When a neutral Sn atom on Si's site in hydrogen-passivated silicon (001) 2×1 surface at +3.0% strain parallel to the surface (in-plane supercell area 2.51 nm²) is calculated with r²SCAN+rVV10, the mean length of the Sn atom's bonds to the host (in the top atomic layer) is 2.61 Å, the mean length of the Sn atom's bonds to the host (in the second atomic layer) is 2.59 Å, the mean length of the Sn atom's bonds to the host (in the third atomic layer (between the dimer rows)) is 2.59 Å, the mean length of the Sn atom's bonds to the host (in the third atomic layer (under a dimer row)) is 2.56 Å, the mean length of the Sn atom's bonds to the host (in the fourth atomic layer (between the dimer rows)) is 2.58 Å and the mean length of the Sn atom's bonds to the host (in the fourth atomic layer (under a dimer row)) is 2.54 Å.